Calculated properties

MnGa (C2/m) was studied in DFT-r2SCAN, where its Drude plasma energy ħΩ_p equals 3.07 eV, its rms band velocity at the Fermi level equals 3.65 ×10⁵ m/s, its resistivity–mean free path product (ρλ) equals 21.8 ×10⁻¹⁶ Ω m², its smallest principal plasma frequency equals 2.42 eV, its ωp,max equals 3.89 eV and its resistivity scaling figure of merit ρλ for the best axis equals 15.0 ×10⁻¹⁶ Ω m².
Within DFT-r2SCAN, Y5In2Si (Pbam) is found to have a Drude plasma energy ħΩ_p of 1.82 eV, an rms band velocity at the Fermi level of 2.47 ×10⁵ m/s, a resistivity–mean free path product (ρλ) of 39.1 ×10⁻¹⁶ Ω m², a smallest principal plasma frequency of 1.51 eV, an ωp,max of 2.03 eV and a resistivity scaling figure of merit ρλ for the best axis of 33.9 ×10⁻¹⁶ Ω m².
Within DFT-r2SCAN, ScCoPtSn (F-43m) is found to have a Drude plasma energy ħΩ_p of 3.16 eV, an rms band velocity at the Fermi level of 5.38 ×10⁵ m/s, a resistivity–mean free path product (ρλ) of 27.9 ×10⁻¹⁶ Ω m² and a current spin polarisation P of 83 %.
Within DFT-r2SCAN, triclinic RhSi4P4 (No. 1) is found to have a Drude plasma energy ħΩ_p of 3.01 eV, an rms band velocity at the Fermi level of 3.89 ×10⁵ m/s, a resistivity–mean free path product (ρλ) of 22.9 ×10⁻¹⁶ Ω m², a smallest principal plasma frequency of 2.43 eV, an ωp,max of 3.50 eV and a resistivity scaling figure of merit ρλ for the best axis of 18.2 ×10⁻¹⁶ Ω m².
monoclinic HfSc2Ca3As6 (No. 12) was studied in DFT-r2SCAN, where its Drude plasma energy ħΩ_p equals 3.25 eV, its rms band velocity at the Fermi level equals 5.23 ×10⁵ m/s, its resistivity–mean free path product (ρλ) equals 25.7 ×10⁻¹⁶ Ω m², its smallest principal plasma frequency equals 2.50 eV, its ωp,max equals 3.57 eV and its resistivity scaling figure of merit ρλ for the best axis equals 21.3 ×10⁻¹⁶ Ω m².
Within DFT-r2SCAN, hexagonal Fe4HfB (No. 191) is found to have a Drude plasma energy ħΩ_p of 3.69 eV, an rms band velocity at the Fermi level of 3.58 ×10⁵ m/s, a resistivity–mean free path product (ρλ) of 14.5 ×10⁻¹⁶ Ω m², a smallest principal plasma frequency of 3.40 eV, an ωp,max of 4.20 eV and a resistivity scaling figure of merit ρλ for the best axis of 14.2 ×10⁻¹⁶ Ω m².
Within DFT-r2SCAN, orthorhombic Ga4IrLa (No. 63) is found to have a Drude plasma energy ħΩ_p of 4.27 eV, an rms band velocity at the Fermi level of 6.69 ×10⁵ m/s, a resistivity–mean free path product (ρλ) of 19.0 ×10⁻¹⁶ Ω m², a smallest principal plasma frequency of 2.93 eV, an ωp,max of 5.37 eV and a resistivity scaling figure of merit ρλ for the best axis of 11.7 ×10⁻¹⁶ Ω m².
Within DFT-r2SCAN, hexagonal SnAu2Ca (No. 194) is found to have a Drude plasma energy ħΩ_p of 5.27 eV, an rms band velocity at the Fermi level of 7.17 ×10⁵ m/s, a resistivity–mean free path product (ρλ) of 13.6 ×10⁻¹⁶ Ω m², a smallest principal plasma frequency of 4.32 eV, an ωp,max of 5.69 eV and a resistivity scaling figure of merit ρλ for the best axis of 12.6 ×10⁻¹⁶ Ω m².
Within r2SCAN+U, orthorhombic Pu2Cs2F7 (No. 65) is found to have a Drude plasma energy ħΩ_p of 0.60 eV, an rms band velocity at the Fermi level of 0.72 ×10⁵ m/s, a resistivity–mean free path product (ρλ) of 161 ×10⁻¹⁶ Ω m², a smallest principal plasma frequency of 0.53 eV, an ωp,max of 0.67 eV and a resistivity scaling figure of merit ρλ for the best axis of 124 ×10⁻¹⁶ Ω m².
orthorhombic CuZr3 (No. 44) was studied in DFT-r2SCAN, where its Drude plasma energy ħΩ_p equals 3.37 eV, its rms band velocity at the Fermi level equals 3.25 ×10⁵ m/s, its resistivity–mean free path product (ρλ) equals 14.9 ×10⁻¹⁶ Ω m², its smallest principal plasma frequency equals 2.77 eV, its ωp,max equals 3.81 eV and its resistivity scaling figure of merit ρλ for the best axis equals 12.4 ×10⁻¹⁶ Ω m².
orthorhombic Al5Cu6La (No. 70) was studied in DFT-r2SCAN, where its Drude plasma energy ħΩ_p equals 3.57 eV, its rms band velocity at the Fermi level equals 6.04 ×10⁵ m/s, its resistivity–mean free path product (ρλ) equals 24.4 ×10⁻¹⁶ Ω m², its smallest principal plasma frequency equals 3.23 eV, its ωp,max equals 3.93 eV and its resistivity scaling figure of merit ρλ for the best axis equals 19.7 ×10⁻¹⁶ Ω m².
Within DFT-r2SCAN, Sc8Ru2Au (Imm2) is found to have a Drude plasma energy ħΩ_p of 1.65 eV, an rms band velocity at the Fermi level of 1.81 ×10⁵ m/s, a resistivity–mean free path product (ρλ) of 36.0 ×10⁻¹⁶ Ω m², a smallest principal plasma frequency of 1.08 eV, an ωp,max of 2.33 eV and a resistivity scaling figure of merit ρλ for the best axis of 19.1 ×10⁻¹⁶ Ω m².
Within DFT-r2SCAN, monoclinic PdSc3Si3 (No. 12) is found to have a Drude plasma energy ħΩ_p of 2.56 eV, an rms band velocity at the Fermi level of 3.37 ×10⁵ m/s, a resistivity–mean free path product (ρλ) of 26.7 ×10⁻¹⁶ Ω m², a smallest principal plasma frequency of 2.20 eV, an ωp,max of 3.06 eV and a resistivity scaling figure of merit ρλ for the best axis of 19.8 ×10⁻¹⁶ Ω m².
cubic AlIrSc4 (No. 216) was studied in DFT-r2SCAN, where its Drude plasma energy ħΩ_p equals 1.11 eV, its rms band velocity at the Fermi level equals 1.31 ×10⁵ m/s, its resistivity–mean free path product (ρλ) equals 61.1 ×10⁻¹⁶ Ω m² and its current spin polarisation P equals 6 %.
Within DFT-r2SCAN, cubic AlZnNi2 (No. 225) is found to have a Drude plasma energy ħΩ_p of 7.16 eV, an rms band velocity at the Fermi level of 6.78 ×10⁵ m/s and a resistivity–mean free path product (ρλ) of 6.72 ×10⁻¹⁶ Ω m².
Within DFT-r2SCAN, trigonal Al12Cu7Sr2 (No. 147) is found to have a Drude plasma energy ħΩ_p of 4.47 eV, an rms band velocity at the Fermi level of 6.57 ×10⁵ m/s, a resistivity–mean free path product (ρλ) of 17.1 ×10⁻¹⁶ Ω m², a smallest principal plasma frequency of 3.92 eV, an ωp,max of 5.41 eV and a resistivity scaling figure of merit ρλ for the best axis of 11.9 ×10⁻¹⁶ Ω m².